Computed values

rhombohedral Sb₄AlN₅ (R3m)
functional: r2SCAN
crystal density: 5.086 g/cm³
mean nearest-neighbor separation: 2.069 Å
unit cell dimension a: 3.221 Å
cell length c: 63.68 Å
average of the 4 shortest interatomic distances from the Sb site: 2.399 Å

rhombohedral FeInF₆ (R3̄)
functional: r2SCAN
remark: not the ground state; without LO-TO splitting
ω_max(Γ): 612 1/cm

orthorhombic palladium tetrafluoride (Fdd2), under biaxial strain of +2.4% in the (001) plane, other dimensions fixed
functional: r2SCAN
lowest zone-centre optic mode frequency (negative when imaginary): 50.63 1/cm

tetragonal Au₂ZnSnS₄ (I4̄2m)
functional: r2SCAN
remark: without LO-TO splitting
ω_max(Γ): 323 1/cm

La2Cd4Zn2GaSn (C222), on the lattice of La2Au4Zn2GaSn
functional: PBEsol
D(E) averaged from about 0.2 eV below to about 0.2 eV above EF: 0.370 states/eV per atom

trigonal ordered Cs₀.₅K₀.₅CdP (P3̄m1)
functional: PBEsol
single-crystal elastic constant C13: 10.57 GPa
single-crystal elastic constant C33: 37.04 GPa
single-crystal elastic constant C44: 14.26 GPa
νH: 0.237
polycrystalline longitudinal elastic wave velocity vl: 3.734 km s⁻¹
vt (polycrystal): 2.193 km s⁻¹

orthorhombic ordered Cd₀.₁₂₅Zn₀.₈₇₅Se₀.₂₅Te₀.₇₅ (Pmm2), +1.6% (010) biaxial strain
functional: r2SCAN
remark: without LO-TO splitting
ω_max(Γ): 202 1/cm

rhombohedral Sc₂CuAl₃ (R3̄m)
functional: BEEF-vdW
atomic volume: 17.3 Å³/atom

monoclinic BaSn₂O₃ (C2/c), +2.25% shear deformation between [001] and [010]
functional: PBEsol
lowest zone-centre optic mode frequency (negative when imaginary): 42.73 1/cm
average high-frequency dielectric constant: 6.203
long-wavelength refractive index n∞ averaged over polarisation directions: 2.491

hexagonal LiSrSb (P6̄m2)
functional: SevenNet-l3i5 (machine-learned potential)
modulus of rigidity (Hill average): 16.36 GPa
modulus of elasticity (Hill average): 42.17 GPa
single-crystal elastic constant C11: 61.39 GPa
single-crystal elastic constant C12: 22.80 GPa
single-crystal elastic constant C13: 19.68 GPa
single-crystal elastic constant C33: 53.87 GPa

trigonal PbGe₂Si₅ (P3m1)
functional: PBEsol
incompressibility: 72 GPa

tetragonal PdAl₂ (I4/mmm)
functional: RPA@r2SCAN
formation energy from the elements: -0.60 eV atom⁻¹